{"formula": "hydroxylated α-cristobalite SiO2(101) (single silanols, 4.9 OH/nm²)", "case": "band of the bend of OH bonded to La (one mode per cell) at the reacting site before the step La-O-H* + HfCl4 → La-O-HfCl3* + HCl (earlier: LaCp3 binds at O-H and loses Cp as CpH, then H2O replaces the grafted group's Cp with OH, releasing CpH (twice)), cell area 1.6 nm²", "xc": "rev-vdW-DF2", "remark": "such values missed their lab check in r2SCAN+rVV10; other bonds also changed, which the equation doesn't show; less sure, as it couples to atoms that were held", "band position (harmonic approximation) [cm-1]": 334}